orthorhombic Si₃GeO₈ [Cmmm, no. 65], Bi_Si (site 2 of 2), 1 in 6; DFT (LDA) (remark: doubtful: it includes the strain energy of another functional's geometry); energy of substitution 8.80 eV
trigonal HfZrS₄ [P3̄m1, no. 164], Se_S (next to 3 Hf), 1 in 16; AM05 (remark: doubtful: it includes the strain energy of another functional's geometry); energy of substitution 0.30 eV
trigonal NiTeSe [P3m1, no. 156], Cl_Te, 1 in 9; DFT-PBEsol; energy of substitution -0.11 eV
C15 TaV₂ [Fd3̄m, no. 227], W_Ta, 1 in 8; DFT-PBEsol; energy of substitution -0.06 eV
orthorhombic VMoB₄ [Pmmm, no. 47], W_V, 1 in 4; SevenNet-l3i5 (machine-learned potential); energy of substitution 1.74 eV
cubic spinel Ge₃N₄, O_N, 1 in 16; DFT-PBEsol; energy of substitution -1.21 eV
Sc [Fm-3m], Hf substituting for Sc, 1 in 27; PET-MAD-S 1.6 (machine-learned potential); energy of substitution 0.23 eV
rhombohedral GaAlO₃ [R32, no. 155], Sn_Ga, 1 in 8; DFT-PBEsol; energy of substitution 3.34 eV
tetragonal SnSiO₄ [P4̄2₁m, no. 113], Ga_Sn, 1 in 4; DFT-r2SCAN; energy of substitution 0.78 eV
alpha-Hf, Ta_Hf, 1 in 36; PET-OMAD-S (machine-learned potential); energy of substitution 0.46 eV
trigonal CuNiS₂ [P3m1, no. 156], Mn_Ni (site 3 of 3), 1 in 9; DFT-PBEsol; energy of substitution -0.23 eV
trigonal TaPtS₃Se [P3m1, no. 156], N_S (site 2 of 3), 1 in 12; PBE+D3(BJ); energy of substitution 3.10 eV